{"compound": "[Zn(C3H4N2)(OH)(H2O)3]+ in water", "system": "trigonal bipyramidal, singlet, ligand bound by 1 ring N, protonated at ring N; ligand, in any protonation state: pyrazole", "method": "ωB97M-V/SMD//B3LYP-D4 with no outer waters", "Zn IAO atomic charge [e]": 1.54, "intrinsic atomic orbital charge on the pyrazole ligand [e]": 0.10, "IAO partial charge of the OH ligand [e]": -0.83, "mean IAO partial charge on the H₂O ligands [e]": 0.06, "most positive H atomic charge (IAO) [e]": 0.438}
{"compound": "uncharged aqueous species [Zn(C2H2O2S)(H2O)4]", "system": "octahedral, singlet, ligand bound by 1 carboxyl O and 1 thiol S; ligand, in any protonation state: thioglycolate", "method": "ωB97M-V/SMD//B3LYP-D4 with no outer waters", "Zn IAO atomic charge [e]": 1.49, "intrinsic atomic orbital charge on the thioglycolate ligand [e]": -1.69, "mean IAO partial charge on the H₂O ligands [e]": 0.05, "most positive H atomic charge (IAO) [e]": 0.430}